Calculated properties

Calculations on W_Ga defect near the interface between amorphous HfO2 and the amorphous InGa3Zn2O8 beneath it (interface 2, depth 0.9 Å into a-InGa3Zn2O8, 4 oxygen neighbors) with DFT-r2SCAN (remark: one site in one model; includes a wider rearrangement of the stack; not converged with the cell's size) yield an effective correlation energy U for defect charge q = +2 of 0.59 eV.
With DFT-PBEsol, we obtain for randomly placed Ga atoms on Si sites in NiSi (Pnma) (3.1 per 100 lattice sites, or 6% of the Si sites) a typical Ga–Ga nearest-neighbor distance of 4.55 Å, a typical nearest-neighbor distance from Ga to Si of 2.69 Å, a typical nearest-neighbor distance from Ga to Ni of 2.34 Å, a typical Si–Si nearest-neighbor distance of 2.64 Å, a typical nearest-neighbor distance from Si to Ni of 2.27 Å and a typical Ni–Ni nearest-neighbor distance of 2.64 Å.
Calculations on CH2OH adsorbed on Ru(0001) precovered with 1.3 (Cp) per nm² (1.59 nm² cell) with r²SCAN+rVV10//rev-vdW-DF2 (remark: the same calculation in rev-vdW-DF2 missed its lab check on clean surfaces) yield a formation energy w.r.t. CH4(g) + H2O(g) + H2(g) of 0.81 eV.
With PBEsol ΔSCF on r²SCAN+rVV10 geometries, we obtain for an F atom (bonded to Al of the surface; one of 2 alike) of reacted F2 (split into 2 × F (on Al)) on clean Al(111) (surface coverage 0.91 nm⁻²) (remark: its lab check passed, but had no case like this; other products may be lower) a binding energy of the F 1s photoemission line (zero at the Fermi level, calibrated using one measured line) of 683.89 eV.
With optB86b-vdW on r²SCAN geometries, we obtain for Sn solute in trigonal tungsten carbide (W2C) (P-31m) (element-rich limits at μi = μi(pure element) or where a vacancy formation energy reaches zero, other compounds neglected) (remark: the same calculation in r2SCAN missed its lab check; this route is in doubt) an equilibrium activation energy for diffusion by the W vacancy mechanism, relative to its most stable site (W-rich limit) of 3.99 eV and a Q (V_W mechanism, equilibrium, C-rich, from the most stable site) of 3.91 eV.
With DFT-HSE06, we obtain for a Mg–B defect pair (MgB–BN) in hexagonal BN (q=0, S=1/2, approx. C1, expt. lattice) a N↑ − N↓ summed over all B atoms of 0.71 electrons, a N↑ − N↓ summed over all Mg atoms of 0.07 electrons and a N↑ − N↓ summed over all N atoms of 0.21 electrons.
With harmonic transition-state theory on r²SCAN+rVV10//rev-vdW-DF2, we obtain for the reaction CH3CH2I* → CH3CHI* + H* on Mo(110) precovered with 2.3 acac per nm² (1.75 nm² cell, acac: acetylacetonate) (remark: the same calculation in rev-vdW-DF2 missed its lab check on clean surfaces' barriers; an adsorbed state may be short-lived; the layer has a lower arrangement that the search missed) a log10 of the backward rate constant in site⁻¹ s⁻¹ at 300 °C and unit coverages of 3.6.
Calculations on non-centrosymmetric orthorhombic Pca21 Hf0.5Zr0.5O2 co-substituted with N on 3.12% of the anion positions and F on 3.12% of the anion positions (zero external stress, random alloy modelled by one Hf16Zr16O60N2F2 SQS) with DFT-r2SCAN (remark: not checked against measurements) yield a one third of the trace of the optical dielectric tensor of 4.90.